{"formula": "cubic RhZnSn", "sg": "F-43m", "case": "Zn-site Al (Al_Zn), 1 in 8", "xc": "AM05", "remark": "doubtful: it includes the strain energy of another functional's geometry", "substitution energy E_sub [eV]": -0.70}
{"formula": "(110)-oriented tetragonal RhCo₂Al₃ surface", "sg": "P4/mmm", "case": "6.1 Å film", "xc": "PBEsol", "surface formation energy [J/m^2]": 2.31}
{"formula": "orthorhombic InCrS₃", "sg": "Cmc2₁", "xc": "r2SCAN+rVV10", "average volume per atom [Å³/atom]": 20.6}
{"formula": "(10-10)-oriented hexagonal NbV₂ surface", "sg": "P6₃/mmc", "case": "13.1 Å film", "xc": "r2SCAN", "E_vac − EF [eV]": 4.03}
{"formula": "trigonal KCrOsO₆", "sg": "P312", "xc": "PBEsol", "remark": "not the ground state; doubtful", "formation energy [eV atom⁻¹]": -1.49}
{"formula": "MnAgAl2", "sg": "P4/mmm", "case": "(110) surface, 3.9 Å film", "xc": "PBEsol", "remark": "doubtful", "mean density of states in a window of roughly ±0.2 eV centred on EF [states/eV per atom]": 0.578}
{"formula": "Pd4P", "sg": "I41/a", "case": "(001) surface, 8.3 Å film", "xc": "r2SCAN+SOC", "mean density of states in a window of roughly ±0.2 eV centred on EF [states/eV per atom]": 0.435}
{"formula": "tetragonal ZrTa₂Al₄", "sg": "I4/mmm", "case": "neutral antisite Zr on the Al sublattice (Zr_Al), 28-atom cell", "xc": "OFR2", "mean density of states in a window of roughly ±0.4 eV centred on EF [states/eV per atom]": 0.519}
{"formula": "orthorhombic Ta₃VCu₂", "sg": "Amm2", "xc": "PET-OMAD-S (machine-learned potential)", "average volume per atom [Å³/atom]": 14.9}
{"formula": "monoclinic W₂S₃Te", "sg": "Cm", "case": "isolated sheet, 1 layer", "xc": "r2SCAN-L", "remark": "doubtful", "conduction band minimum below the vacuum level [eV]": 4.23}
{"formula": "(101)-oriented tetragonal MgZr₃Co₂ surface", "sg": "P4/mmm", "case": "11.8 Å film", "xc": "PBEsol", "magnetic moment per atom [μ_B/atom]": 0.16}
{"formula": "Ca₂Pd₂Cu", "case": "thin film exposing the (100) face, about 7 Å thick (on the ordered crystal's own axes)", "xc": "mBEEF", "E_vac − EF [eV]": 3.39}